First-principles data

formula; space group; case; method; remark; result
amorphous Ga-Zn mixed oxide with a molar Ga-to-Zn ratio of 1:1; -; O atom (bonded to 1 Ga and 2 Zn at 1.80 to 1.97 Å), defect-free, quenched sample 8; LAK on r²SCAN geometries; "such values missed their lab check; a learned potential made the glass"; quadrupole coupling C_Q of ¹⁷O 4.51 MHz
monoclinic HfO2; P21/c; Ca on Hf's site next to F on O's site, charge 0, spin 1/2, on the O site with 3 Hf at a mean 2.08 Å, about C1 symmetry, nucleus: Ca with 1 F at 2.23 Å and 6 O at 2.25 to 2.38 Å, part of the defect, 2.35 Å from the atom with the most spin; HSE06; "this charge is never the stable one; the isotropic part lacks core polarization"; "principal ⁴³Ca hyperfine value (smallest in size) -8.08 MHz; principal ⁴³Ca hyperfine value (middle in size) -8.10 MHz; principal ⁴³Ca hyperfine value (largest in size) -15.8 MHz"